Calculated properties

With r2SCAN+D3(BJ)-ATM, we obtain for Ir2PdSn4 [R-3m] (remark: doubtful: it includes the strain energy of another functional's geometry) a heat of formation of -0.34 eV per atom.
Calculations on TaNbMo2 [P4/mmm] with r2SCAN+SOC yield a heat of formation of -0.17 eV per atom.
Calculations on CaY6Se8 [Fm-3m] with PET-MAD-S 1.6 (machine-learned potential) yield a heat of formation of -2.13 eV per atom.
With DFT-r2SCAN, we obtain for RbKZn2P2 [P-3m1] a heat of formation of -0.57 eV per atom.
Calculations on Zr6SiSb2 [P-62m] with optPBE-vdW (remark: doubtful: it includes the strain energy of another functional's geometry) yield a heat of formation of -0.69 eV per atom.
Calculations on Sc8Te3S [I4mm] with DFT-PBEsol yield a heat of formation of -0.82 eV per atom.
Calculations on ZrRuRhGa [F-43m] with DFT-r2SCAN yield a heat of formation of -0.84 eV per atom.
With DFT-r2SCAN, we obtain for Zr2NbCN2 [I4/mmm] a heat of formation of -1.52 eV per atom.
With MACE-MPA-0 (machine-learned potential), we obtain for BaMnP2S8 [P-3] a heat of formation of -0.60 eV per atom.
Experimentally, Sr3As2 (phase not stated) has a formation enthalpy of -147.3 kcal/mol, or -1.278 eV/atom (298 K). Calculations on Sr3As2 (strontium arsenide) [P-3m1] with PET-OMat-S (machine-learned potential) (remark: doubtful: it relaxed to a cell whose proportions differ from the given one's by over 8%) yield a heat of formation of -1.09 eV per atom.
Calculations on KCN5O2 [Cc] with DFT (LDA) (remark: doubtful: it includes the strain energy of another functional's geometry) yield a heat of formation of -0.55 eV per atom.
Calculations on YbPt3 [Pm-3m] with DFT-PBEsol yield a heat of formation of -0.75 eV per atom.
Calculations on CdHg2Se3 [Cmc21] with LAK yield a heat of formation of -0.31 eV per atom.
With PET-OMat-S (machine-learned potential), we obtain for Al2SiS [I-42d] a heat of formation of -0.36 eV per atom.
With DFT-HSE06, we obtain for Zn7Ga3 [P-1] (remark: doubtful: it includes the strain energy of another functional's geometry) a heat of formation of 0.05 eV per atom.
With DFT-r2SCAN, we obtain for Ca2Pt2SiGe [P21] a heat of formation of -1.01 eV per atom.
Calculations on W2STe3 [P-3m1] with DFT-PBEsol (remark: doubtful: it includes the strain energy of another functional's geometry) yield a heat of formation of -0.16 eV per atom.
Calculations on Mg4SnSeS2Te2 [Pm] with SevenNet-0 (machine-learned potential) yield a heat of formation of -0.93 eV per atom.
Calculations on Cu4Mg2SiGeS8 [Amm2] with PET-OMAD-S+D3(BJ) (machine-learned potential) yield a heat of formation of -0.76 eV per atom.
With mBEEF, we obtain for YTiPt [P-62m] (remark: doubtful: it includes the strain energy of another functional's geometry) a heat of formation of -0.91 eV per atom.
Calculations on Sc9ZrIn2 [P4/mmm] with DFT-PBEsol yield a heat of formation of -0.21 eV per atom.
Calculations on SnPt3Te8 [P-3m1] with SG4 yield a heat of formation of -0.36 eV per atom.
With DFT-r2SCAN, we obtain for InSn2Sb [I-42d] a heat of formation of -0.01 eV per atom.
With r2SCAN-L, we obtain for PtF3 (platinum trifluoride) [P321] (remark: doubtful: it includes the strain energy of another functional's geometry) a heat of formation of -1.17 eV per atom.